First-principles data

compound & symmetry & theory & remark & calculated bandgap energy [eV] & observed \\
\hline
PbLiCsCl$_{4}$ & P2$_{1}$/m, no. 11 & r2SCAN+rVV10 & - & 4.33 & - \\
Zn$_{3}$P$_{6}$N$_{12}$Cl & R3m, no. 160 & hybrid DFT (HSE06) & - & 0.00 & - \\
Al$_{14}$Ru & P4$_{2}$/mnm, no. 136 & DFT (r2SCAN) & - & 0.00 & - \\
La2MgIr4Si3 & P-4m2 & DFT (r2SCAN) & - & 0.00 & - \\
HgMgS$_{2}$ & Cm, no. 8 & hybrid DFT (HSE06) & - & 2.50 & - \\
C$_{34}$H$_{32}$CoN$_{6}$O$_{6}$ & P$\bar{1}$, no. 2 & hybrid DFT (HSE06) & - & 2.24 & - \\
Mn2MoO6 & P42/mnm & hybrid DFT (HSE06) & - & 0.00 & - \\
PrHIBr & P$\bar{3}$m1, no. 164 & r2SCAN+rVV10 & 4f levels left out & 3.55 & - \\
UMgRbCl$_{6}$ & P$\bar{3}$1c, no. 163 & hybrid DFT (HSE06) & - & 3.21 & - \\
NbTa$_{2}$Ti & P4/mmm, no. 123 & DFT (r2SCAN) & - & 0.00 & - \\
TmAsS & Pnma, no. 62 & hybrid DFT (HSE06) & 4f levels left out & 0.00 & - \\
NpNaI$_{4}$ & C2/m, no. 12 & hybrid DFT (HSE06) & - & 2.58 & - \\
AgInF4 & C2/c & hybrid DFT (HSE06) & - & 2.96 & - \\
Ag3Mn2Cl8 & C2/m & hybrid DFT (HSE06) & - & 0.00 & - \\
LiK$_{3}$Cs$_{4}$Br$_{8}$ & R$\bar{3}$m, no. 166 & hybrid DFT (HSE06) & - & 5.34 & - \\
Cs3Rb3AlF8 & R-3m & hybrid DFT (HSE06) & - & 0.00 & - \\
RuY$_{3}$O$_{7}$ & Amm2, no. 38 & hybrid DFT (HSE06) & - & 2.29 & - \\
Cu$_{3}$Pt$_{4}$Ge & I4/mmm, no. 139 & DFT (r2SCAN) & - & 0.00 & - \\
CdMgTl$_{2}$Br$_{6}$ & R$\bar{3}$, no. 148 & hybrid DFT (HSE06) & - & 3.25 & - \\
C$_{10}$H$_{13}$NO$_{4}$ & P$\bar{1}$, no. 2 & hybrid DFT (HSE06) & - & 4.69 & - \\
AlPt$_{2}$Sr & R$\bar{3}$m, no. 166 & DFT (r2SCAN) & - & 0.00 & - \\
C$_{14}$H$_{12}$Cl$_{4}$Sn & C2/c, no. 15 & hybrid DFT (HSE06) & - & 3.73 & - \\
Au$_{6}$KCs$_{3}$S$_{5}$ & P31m, no. 157 & r2SCAN+rVV10 & - & 2.43 & - \\
Rh$_{8}$YP$_{2}$ & C2/m, no. 12 & DFT (r2SCAN) & - & 0.00 & - \\
beta-berlinite (AlPO$_{4}$) & - & hybrid DFT (HSE06) & - & 7.42 & AlPO4 (phase not stated): optical gap = 8.1 eV \\
C$_{12}$H$_{16}$CdK$_{2}$N$_{12}$O$_{16}$ & C2/m, no. 12 & hybrid DFT (HSE06) & - & 6.25 & - \\
GaAuSc & Pnma, no. 62 & DFT (r2SCAN) & - & 0.00 & - \\
Tl5LaSe4 & C2/m & hybrid DFT (HSE06) & - & 0.80 & - \\
IrPTe & P2$_{1}$3, no. 198 & hybrid DFT (HSE06) & - & 1.55 & - \\
InSeCl & P2$_{1}$/c, no. 14 & hybrid DFT (HSE06) & - & 2.90 & - \\
C12H13CdCl2N5 & P-1 & hybrid DFT (HSE06) & - & 4.04 & - \\
SnRb$_{3}$F$_{7}$ & Cm, no. 8 & hybrid DFT (HSE06) & - & 6.51 & - \\